Formula & System & Method & Remark & Result \\
\hline
CHNH2* dissociation to CHNH* + H* at the (111) surface of molybdenum & - & harmonic transition-state theory on optB88-vdW//rev-vdW-DF2 & the same calculation in rev-vdW-DF2 missed its lab check on barriers & log10 of the forward rate constant in s⁻¹ (200 °C) 7.2; log10 of the forward rate constant in s⁻¹ (300 °C) 8.3; log10 of the forward rate constant in s⁻¹ (400 °C) 9.1; log10 of the backward rate constant in s⁻¹ (300 °C, per site at unit coverages) 1.4 \\
*CH4 → *CH3 + *H on Ru(0001) predosed with iodine to 5.9 atoms nm⁻² & surface cell area 1.02 nm² & harmonic transition-state theory on RPBE//rev-vdW-DF2 & the reactant is unbound in this method, so this means little & log10 of the forward rate constant in s⁻¹ (200 °C) -1.2; log10 of the forward rate constant in s⁻¹ (300 °C) 0.8; log10 of the forward rate constant in s⁻¹ (400 °C) 2.2 \\